Task: estimate the PET-OMat-S (machine-learned potential) result for Sn<sub>3</sub>Si<sub>5</sub> in No. 215.
Answer: ΔH<sub>f</sub> 0.15 eV per atom

Task: estimate the MACE-MPA-0 (machine-learned potential) result for TaAgGa<sub>2</sub> in No. 123.
Answer: bulk modulus B 136 GPa

Task: estimate the PBEsol result for CdCu<sub>2</sub>SiSe<sub>4</sub> in No. 121.
Answer: ΔH<sub>f</sub> -0.36 eV per atom

Q: What does PBEsol give for Nb4N5 in I4/m (+1.6% biaxial strain in the (001) plane)?
A: The computed bandgap energy is 0.00 eV.

Q: What does r2SCAN+D3(BJ)-ATM give for AlVO<sub>4</sub> in No. 63?
A: The ΔH<sub>f</sub> is -2.85 eV per atom.

Q: What does r2SCAN give for Ba<sub>3</sub>As<sub>2</sub>P<sub>4</sub>N<sub>8</sub>O<sub>6</sub> in No. 2 (+2.4% uniaxial strain along [001], other dimensions held) (remark: without LO-TO splitting)?
A: The highest Γ-point phonon frequency is 1178 cm^-1.

Q: What does HSE06 give for CsCl-type RuSi in Pm-3m (-3.6% uniaxial strain along [111]) (remark: without LO-TO splitting)?
A: The highest Γ-point phonon frequency is 329 cm^-1.

Task: estimate the r2SCAN+D4 result for InAl<sub>3</sub>Sb<sub>4</sub> in No. 25 (remark: without LO-TO splitting).
Answer: highest Γ-point phonon frequency 334 cm^-1

Task: estimate the HSE06 result for HfTaAg in P4/nmm.
Answer: density of states within about 0.2 eV of the Fermi energy 0.618 states/eV per atom

Task: estimate the LDA+SOC result for HfZr<sub>4</sub>Ag in No. 123.
Answer: density of states within about 0.2 eV of the Fermi energy 1.144 states/eV per atom

Q: What does SOGGA11 give for Hf<sub>3</sub>SeS<sub>2</sub> in No. 63?
A: The density of states within about 0.4 eV of the Fermi energy is 0.349 states/eV per atom, the Hill shear modulus is 82.37 GPa, the isotropic Young's modulus in the Voigt–Reuss–Hill (VRH) scheme is 207.6 GPa, the max. Γ phonon freq. (computed cell) is 306.8 cm^-1, the excess enthalpy over a mechanical mixture of P63/mmc HfSe and P63/mmc HfS is 17.73 meV/atom and the Poisson's ratio (Hill) is 0.260.

Q: What does N12 give for Cs<sub>2</sub>SnCl<sub>5</sub>I in No. 107?
A: The ΔH<sub>f</sub> is -1.39 eV per atom.